Calculated properties

Task: estimate the DFT (PBEsol) result for Mn_Mo at the (114)[11̄0] symmetric tilt grain boundary in C11b MoSi₂ (solute coverage of one atom per 0.81 nm²) (remark: not checked against measurements; the fracture surfaces are metastable).
Answer: Δ(2γ_int) per solute atom in the Rice-Wang model, solute at its most stable site on either fracture surface (negative = embrittling) -0.65 eV

Task: estimate the DFT (r2SCAN) result for V at the (10-12)[1-210] symmetric tilt grain boundary in hcp Ru (one solute atom per 0.69 nm²) (remark: only its sign was checked against measurements).
Answer: Rice-Wang change in work of separation per solute atom, solute left in its as-cleaved position (negative if embrittling) 0.33 eV and change in work of separation per unit area (solute left in its as-cleaved position) 0.08 J/m^2